We ran DFT-PBE on WIr3O8 (Immm) and found that its electronic density of states near the Fermi level (within about 0.4 eV) is 0.449 states/eV per atom.